Computed values

When Sn2AuCo3 (P-3m1) (magnetic ordering: ferromagnetic) is calculated with RPA@PBEsol (remark: doubtful: it includes the strain energy of another functional's geometry), the formation energy per atom is 0.09 eV atom⁻¹.